DFT results

Q: What does r2SCAN give for tetragonal tungsten bronze Ta4ZrBa3O15?
A: The electron mass (in the ab plane) is 3.0 m_e and the electron mass (along c) is 0.39 m_e.

Q: What does r²SCAN+rVV10 give for C6H6MnO6S in Pnma?
A: The electron mass (along b) is 3.0 m_e, the electron mass (along a) is 4.1 m_e and the electron mass (along c) is 5.3 m_e.

Task: estimate the r²SCAN+U result for tetragonal MoFrF4 in P4/mbm.
Answer: electron mass (in the ab plane) 0.68 m_e

Task: estimate the r2SCAN result for hexagonal molybdenum(VI) oxide (MoO3) in P6_3/m.
Answer: electron mass (along c) 2.2 m_e

Q: What does r²SCAN+U give for monoclinic Mn5(HAsO4)2(AsO4)2·4H2O in C2/c?
A: The electron mass (at 3° from the normal to the bc plane) is 0.42 m_e, the electron mass (at 3° from c) is 0.44 m_e and the electron mass (along b) is 0.45 m_e.

Q: What does r²SCAN+U give for LiCuNiF6 in P42nm?
A: The electron mass (in the ab plane) is 2.3 m_e and the electron mass (along c) is 19 m_e.

Task: estimate the r²SCAN+U result for rhombohedral Mo3K2CsF12 in R-3m.
Answer: electron mass (in the ab plane) 1.1 m_e and electron mass (along c) 34 m_e

Q: What does r²SCAN+rVV10 give for tetragonal SmRbS4 in P4/nbm?
A: The electron mass (in the ab plane) is 0.43 m_e and the electron mass (along c) is 3.6 m_e.

Q: What does r2SCAN give for orthorhombic SnAlAgS4 in Imma?
A: The electron mass (along a) is 0.23 m_e, the electron mass (along c) is 0.24 m_e and the electron mass (along b) is 0.30 m_e.

Task: estimate the r²SCAN+U result for monoclinic MnLi2Na2O4 in C2/m.
Answer: electron mass (along b) 1.1 m_e, electron mass (at 14° from c) 9.4 m_e and electron mass (at 14° from the normal to the bc plane) 25 m_e

Task: estimate the r2SCAN result for trigonal CsRuP2O8 in P-3.
Answer: electron mass (in the ab plane) 1.7 m_e

Task: estimate the r²SCAN+rVV10 result for triclinic C30H22Cl6N6Pd in P-1.
Answer: electron mass (at 6° from the normal to the ab plane) 6.7 m_e, electron mass (at 5° from b) 9.4 m_e and electron mass (at 3° from the normal to the bc plane) 42 m_e

Q: What does r²SCAN+U give for YbMnF5 in C2/c?
A: The electron mass (normal to the bc plane) is 2.7 m_e.

Q: What does r2SCAN give for rhombohedral ZrTl3K3O8 in R-3m?
A: The electron mass (in the ab plane) is 0.30 m_e and the electron mass (along c) is 0.63 m_e.

Task: estimate the r²SCAN+rVV10 result for KPb2Br5 in P21/c.
Answer: electron mass (along b) 1.0 m_e, electron mass (at 12° from the normal to the bc plane) 1.3 m_e and electron mass (at 12° from c) 1.7 m_e

Q: What does r2SCAN give for RaSr4Ti5O15 in P4/mmm?
A: The electron mass (in the ab plane) is 0.69 m_e and the electron mass (along c) is 0.82 m_e.

Q: What does r2SCAN give for triclinic KSmS2O8 in P-1?
A: The electron mass (at 12° from [1−1−1]) is 4.6 m_e, the electron mass (at 18° from b) is 6.0 m_e and the electron mass (at 23° from [101]) is 12 m_e.

Task: estimate the r²SCAN+U result for trigonal NiPbKF6 in P312.
Answer: electron mass (in the ab plane) 2.1 m_e and electron mass (along c) 40 m_e

Task: estimate the r2SCAN result for rhombohedral Mg3CaBa2F12 in R-3m.
Answer: electron mass (in the ab plane) 0.52 m_e and electron mass (along c) 0.53 m_e

Task: estimate the r²SCAN+U+rVV10 result for trigonal Fe2AgCsBr8 in P-3.
Answer: electron mass (in the ab plane) 14 m_e and electron mass (along c) 36 m_e

Task: estimate the r2SCAN result for monoclinic AlLa2N3 in C2/c.
Answer: electron mass (at 13° from a) 0.91 m_e, electron mass (along b) 1.1 m_e and electron mass (at 13° from the normal to the ab plane) 2.9 m_e

Q: What does r2SCAN give for monoclinic KSO2Cl in P2_1?
A: The electron mass (at 4° from c) is 4.6 m_e, the electron mass (along b) is 5.8 m_e and the electron mass (at 4° from the normal to the bc plane) is 24 m_e.

Q: What does r²SCAN+rVV10 give for orthorhombic Sn2In2RbCl7 in Imm2?
A: The electron mass (along c) is 1.2 m_e, the electron mass (along b) is 1.7 m_e and the electron mass (along a) is 2.7 m_e.

Q: What does r2SCAN give for Bi4Ti3O12 in C2/m?
A: The electron mass (along b) is 0.45 m_e and the electron mass (along a) is 0.48 m_e.

Q: What does r²SCAN+rVV10 give for orthorhombic Rb5OIBr2 in Immm?
A: The electron mass (along a) is 0.36 m_e, the electron mass (along b) is 0.40 m_e and the electron mass (along c) is 0.42 m_e.

Q: What does r2SCAN give for monoclinic Y2CaF8 in C2/m?
A: The electron mass (at 23° from [101]) is 0.99 m_e, the electron mass (at 4° from [10−1]) is 1.1 m_e and the electron mass (along b) is 1.3 m_e.

Q: What does r²SCAN+rVV10 give for rhombohedral Lu2SiAt2 in R-3m?
A: The electron mass (in the ab plane) is 0.22 m_e and the electron mass (along c) is 5.3 m_e.

Task: estimate the r2SCAN result for monoclinic BYNO (Ba2YNbO6) in C2/m.
Answer: electron mass (along b) 0.68 m_e, electron mass (along c) 0.70 m_e and electron mass (normal to the bc plane) 1.3 m_e

Task: estimate the r2SCAN result for orthorhombic AlMgRbH6 in Imma.
Answer: electron mass (along a) 0.44 m_e, electron mass (along c) 0.46 m_e and electron mass (along b) 0.49 m_e

Q: What does r2SCAN give for orthorhombic NbBa2N3 in Cmce?
A: The electron mass (along a) is 0.57 m_e, the electron mass (along c) is 0.77 m_e and the electron mass (along b) is 2.4 m_e.

Task: estimate the r2SCAN result for monoclinic Na2OHCl in P2_1/m.
Answer: electron mass (at 11° from the normal to the ab plane) 0.43 m_e, electron mass (at 11° from a) 0.46 m_e and electron mass (along b) 0.47 m_e

Q: What does r²SCAN+U give for monoclinic CoSrAs2O7 in P2_1/c?
A: The electron mass (at 13° from the normal to the ab plane) is 0.46 m_e, the electron mass (at 13° from a) is 0.52 m_e and the electron mass (along b) is 0.56 m_e.